Computed values

When a (001)-oriented surface of α-lead monoxide is calculated with r2SCAN+rVV10, the VBM depth below vacuum is 4.41 eV.